Calculated properties

Compound, Symmetry, System, Method, Remark, Result
CuAuSe4, P21/m, "Sb on Se's site, site 4f at 0.1 0.5 0.31", r2SCAN with HSE06 band edges, -, (0/−) acceptor level above the valence band 0.08 eV; (0/−) acceptor level below the conduction band 0.40 eV
CoSn3, Cmce, "neutral Sn vacancy, site 16g at 0.17 0.2 0.7, Sn-rich", DFT (r2SCAN), -, ΔE_f without atomic relaxation 1.42 eV; ΔM_tot 0.0 Bohr magnetons
Aurivillius-phase Bi₂W₂O₉, Pbcn, Sn(Bi) center, hybrid DFT (HSE06), -, (+/−) transition level above the valence band 2.35 eV; (+/−) transition level below the conduction band 1.22 eV
beta-BiFeO₃, -, "(1 0 0) surface, 2 O termination above Bi", r2SCAN+U, -, energy of occupied surface states above the valence band maximum 0.22 eV; direction-averaged surface stress (tensile positive) 1.9 N/m
Ag1 Ga1 Se1 Te1, Cc, -, r2SCAN+rVV10, -, energy above the hull (EAH) 12 meV atom⁻¹; cohesive energy E_c 3.25 eV/atom; ρ 5.86 g cm⁻³; formation energy with SOC -0.393 eV/atom
h-BN, -, nearest-neighbor Be(B)–Mg(B) pair, hybrid DFT (HSE06), Be_B–Mg_B(+2) can rearrange into a lower defect; shallow levels aren't counted, most positive stable charge state 2 e
LiNb3O8, P21/c, "(001) surface, ending in O over O", DFT (r2SCAN), -, energy of occupied surface states above the valence band maximum 0.18 eV; direction-averaged surface stress (tensile positive) 0.1 N/m
antiperovskite Ca3BiN, Pm-3m, "(210) surface, ending in half a plane of CaBi over Ca2N", DFT (r2SCAN), -, specific surface energy 1.06 J/m^2
Sr5Ge3, I4/mcm, "(112) surface, ending in 2 Sr over Sr and, on the other side, ending in Sr over 2 Sr", DFT (r2SCAN), -, average surface energy 0.65 J/m^2; azimuthally averaged mean surface stress (tensile > 0) 0.9 N/m
TiMn2, P63/mmc, "(0001) surface, ending in half a plane of Mn over Ti", DFT (r2SCAN), -, vacuum work function 3.36 eV
Ba1 Ga1 Ru1 Zn2, P4/mmm, "(1 1 0) surface, BaRuGa termination above 2 Zn", DFT (r2SCAN), -, vacuum work function 3.22 eV
Tm3B5O12, Pmna, "Be on B's site, site 8i at 0.2 0.47 0.15, in the growth that favours it most", r2SCAN with HSE06 band edges, further charges may be stable, ΔH_f (E_F = E_VBM + E_g/2) -0.69 eV
Cu2 F8 Sr1, C2/m, -, r2SCAN+rVV10, -, exfoliation energy of the unrelaxed monolayer 24.9 meV/Å^2; bulk layer spacing d 4.76 Å; distance of closest approach between atoms of different layers 2.46 Å
BiScO4, Cmmm, Mg on Sc's site, hybrid DFT (HSE06), further charges may be stable, (0/−) acceptor level above the valence band 0.62 eV; (0/−) acceptor level below the conduction band 1.13 eV
Gd4GeO8, Pnma, "(110) surface, ending in Gd over O, O, O, 2 O, Gd, GdO, Ge, GdO, O, O, GdO, Ge, GdO, Gd, 2 O, O, O, O, Gd, Gd, O, O, O, 2 O and Gd", DFT (r2SCAN), -, energy of occupied surface states above the valence band maximum 0.30 eV; energy separation of unfilled surface states below the conduction-band bottom 1.64 eV; direction-averaged surface stress (tensile positive) 0.0 N/m
Al1 K6 Na3 Sb4, P6₃/mmc, "(10-12) surface, a half-occupied layer of K termination above Sb, from the bulk band edges", hybrid DFT (HSE06), -, E_vac − E_CBM 1.58 eV